Simulation summary

compound & case & method & remark & triplet-to-singlet electronic energy change [eV] \\
\hline
gaseous TiCl2(OtBu)⁻ & triplet, anion of: (tert-butoxo)dichlorotitanium & B2GP-PLYP-D3(BJ)//ωB97X-D3(BJ) & the singlet is spin-contaminated, so the true gap may differ much & 0.26 \\
gaseous SbS⁻ & triplet, anion of: antimony monosulfide & PBE0-D3(BJ)//ωB97X-D3(BJ) & the singlet is spin-contaminated, so the true gap is probably about twice this & 0.21 \\